{"formula": "L12 SnNi3", "sg": "Pm-3m", "case": "+3% (001) biaxial strain, out-of-plane dimension fixed", "xc": "HSE12", "lowest Γ-point phonon frequency excluding acoustic modes (imaginary reported as negative) [cm⁻¹]": 120.7}
{"formula": "hexagonal CaSrNI", "sg": "P6_3mc", "xc": "PBEsol", "lowest Γ-point phonon frequency excluding acoustic modes (imaginary reported as negative) [cm⁻¹]": 49.18, "one-third of the trace of the high-frequency dielectric tensor": 5.822, "Tr(κL)/3 at room temperature [W/m-K]": 2.767, "lattice contribution to the thermal conductivity normal to the c axis at room temperature [W/m-K]": 3.152, "lattice thermal conductivity parallel to c (300 K) [W/m-K]": 1.998, "direction-averaged lattice contribution to the thermal conductivity at room temperature with every element isotopically pure [W/m-K]": 2.772}
{"formula": "trigonal Ga2Al2Sb3As", "sg": "P3m1", "xc": "PBEsol", "lowest Γ-point phonon frequency excluding acoustic modes (imaginary reported as negative) [cm⁻¹]": 36.38}
{"formula": "tetragonal In5CuY", "sg": "P4/mmm", "xc": "LDA", "lowest Γ-point phonon frequency excluding acoustic modes (imaginary reported as negative) [cm⁻¹]": 64.62}
{"formula": "tetragonal ZnPt2ScLa", "sg": "I-4m2", "xc": "PBEsol", "lowest Γ-point phonon frequency excluding acoustic modes (imaginary reported as negative) [cm⁻¹]": 71.69, "ρph(300 K) in the ab plane [micro-ohm cm]": 48.67, "c-axis electron-phonon resistivity at room temperature [micro-ohm cm]": 63.73, "electron-phonon mass enhancement parameter λ": 0.616, "electronic mean free path ℓ at room temperature [nm]": 3.137}
{"formula": "CsCl-type RuSi", "sg": "Pm-3m", "case": "+1.12% shear strain between [110] and [001]", "xc": "PET-OMAD-S (machine-learned potential)", "lowest Γ-point phonon frequency excluding acoustic modes (imaginary reported as negative) [cm⁻¹]": 227.5}
{"formula": "trigonal Th2P2Se", "sg": "P-3m1", "xc": "PBEsol", "lowest Γ-point phonon frequency excluding acoustic modes (imaginary reported as negative) [cm⁻¹]": 74.84}
{"formula": "triclinic GaAlZn3CdNa2Se8", "sg": "P1", "xc": "MACE-MPA-0 (machine-learned potential)", "lowest Γ-point phonon frequency excluding acoustic modes (imaginary reported as negative) [cm⁻¹]": 39.80}
{"formula": "rhombohedral SnGeSb2S5", "sg": "R3m", "xc": "rVV10", "lowest Γ-point phonon frequency excluding acoustic modes (imaginary reported as negative) [cm⁻¹]": 28.48}
{"formula": "hexagonal strontium oxide", "sg": "P6_3/mmc", "case": "wurtzite-type initial configuration", "measured": "SrO (Fm-3m): electronic permittivity 3.31 (square of refractive index, labelled sodium D line), refractive index 1.87 (at 589.3 nm, 293 K)", "xc": "r2SCAN", "lowest Γ-point phonon frequency excluding acoustic modes (imaginary reported as negative) [cm⁻¹]": 125.9, "one-third of the trace of the high-frequency dielectric tensor": 3.156, "direction-averaged n(0)": 1.776, "optical anisotropy Δn (ne − no)": 0.006}
{"formula": "orthorhombic AuIrCa", "sg": "Imma", "xc": "PBEsol", "lowest Γ-point phonon frequency excluding acoustic modes (imaginary reported as negative) [cm⁻¹]": 60.85}
{"formula": "trigonal Al4In2P3Sb3", "sg": "P3m1", "xc": "PBEsol", "lowest Γ-point phonon frequency excluding acoustic modes (imaginary reported as negative) [cm⁻¹]": 26.38}